La$_2$LuScO$_6$ [Pm]
functional: DFT (PBEsol)
average bond length from Lu to its 7 closest atoms: 2.452 Å
average bond length from Sc to its 7 closest atoms: 2.401 Å